| formula | system | method | remark | Hirshfeld charge on the Se atom [e] | Hirshfeld charge on the Cl atom [e] | Hirshfeld charge on the tert-butoxo ligand [e] | Hirshfeld spin population on the Se atom | Hirshfeld spin population on the Cl atom | Hirshfeld spin population on the tert-butoxo ligand |
|---|---|---|---|---|---|---|---|---|---|
| gaseous SeCl(OtBu)⁺ | doublet, cation of: (tert-butoxo)chloroselenium | ωB97X-D3(BJ) | the ion is at best metastable | 0.63 | 0.10 | 0.27 | 0.64 | 0.13 | 0.23 |